First-principles data

compound & symmetry & system & method & surface energy [J/m2] \\
\hline
barium calcium phosphide (BaCa$_2$P$_2$) & P$\bar{3}$m1 & (10$\bar{1}$1) slab, 14.5 Å thick film & r2SCAN & 0.51 \\